crystal	symmetry	case	functional	remark	result
LiDy2NbO6	R3, No. 146	-	DFT-r2SCAN	-	density ρ 6.79 g/cm3; energy relative to competing phases 73 meV/atom
Au2SnSb	Pmn21, No. 31	-	DFT-r2SCAN	-	rms Fermi velocity 6.91 10⁵ m/s; Drude plasma frequency for E ∥ a 4.94 eV; ωp,b 3.35 eV; intraband plasma frequency for c-axis polarisation 3.73 eV
In2WO4	Cm, No. 8	no spin	DFT-r2SCAN	-	density ρ 5.48 g/cm3; cohesive energy Ec 5.14 eV atom⁻¹
Ni3MnO4	Cmmm, No. 65	temperature: 300	Boltzmann equation in r2SCAN+U	-	r2SCAN+U BTE mode-averaged phonon linewidth normalized by frequency at 300 K 1.90 %; off-diagonal share of the phonon thermal conductivity at 300 K in an r2SCAN+U BTE calculation 2.00 %
NaGa2As2(01-18) surface	R-3m, No. 166	-	DFT-r2SCAN	-	work function 3.73 eV
AgSi2P3(110) surface	Cmc21, No. 36	-	DFT-r2SCAN	-	ionization potential (IP) 5.59 eV
MoAs2Te2	R-3m	-	r2SCAN+rVV10	-	magnetization M 0.00 μB per atom
PtO2	Pnma	-	DFT-r2SCAN	-	magnetization M 0.00 μB per atom
BaIn2O4	Pna21, No. 33	-	r2SCANh	without LO-TO splitting	top zone-centre optical mode 658 cm^-1
CdTe2	P-421m	-	r2SCAN+rVV10	-	shear modulus 13 GPa; modulus of elasticity 33 GPa
CrMn4Cu2Al5Si6	R-3m, No. 166	-	Meep, on r2SCAN	-	wire-grid extinction ratio (ER) at λ = 365 nm 36.6 dB; wire-grid polarizer transmittance at 365 nm 64 %
ordered Sn0.5Ge0.5Te	R3m, No. 160	temperature: 900, bands: hse06, carriers: holes, doping: 19	perturbation theory (r2SCAN)	-	ε∞ used in AMSET 32.2
Mg6In2N	P4/mmm, No. 123	-	DFT-r2SCAN	-	λ × mean-squared phonon energy from r2SCAN (SOC correction included, if any) 200 meV²; Allen-Dynes logarithmic average frequency ωln (r2SCAN, any SOC correction included) 17.7 meV
Ni5Pd3O12	R3	-	Meep, on r2SCAN+U with the gap of HSE06	-	wire-grid extinction ratio (ER) at λ = 365 nm 28.5 dB; wire-grid polarizer transmittance at 365 nm 64 %
Sc2SbBr2(0001) surface	P-3m1, No. 164	-	DFT-PBEsol	-	work function 3.82 eV
NiGaAlO4	P4122, No. 91	-	Boltzmann equation in r2SCAN+U+rVV10	-	off-diagonal share of the phonon thermal conductivity at 300 K in an r2SCAN+U BTE calculation 1.29 %; r2SCAN+U BTE mode-averaged phonon linewidth normalized by frequency at 300 K 0.68 %
ScHfN2	I41/amd, No. 141	-	DFT-r2SCAN	-	bulk modulus B 249 GPa
ordered W0.25Mo0.75Re	Pmm2, No. 25	-	isotropic Eliashberg theory in PBEsol	-	Tc (isotropic Migdal–Eliashberg) 15.8 K
Cu2TiTa3O11	Cc, No. 9	-	r2SCAN+U	-	E_form -2.63 eV atom⁻¹
Mg3Nb2O8	C2/m, No. 12	-	DFT-r2SCAN	-	shear modulus 57 GPa; modulus of elasticity 147 GPa
TiNbS2	Imm2	-	DFT-PBEsol	-	volume 14.8 Å³/atom
NdZn2Al2	I4/mmm, No. 139	-	DFT-r2SCAN	4f moments left out	magnetization M 0.00 μB per atom
Cu2HgO4	I41/a, No. 88	no spin	r2SCAN+U	-	density ρ 8.38 g/cm3
ordered Sr0.5Ca0.5NbO3	Pmn21, No. 31	-	DFT-r2SCAN	-	reflectivity difference ΔR between polarisations at λ = 633 nm 20 points; CIELAB a* − b* 16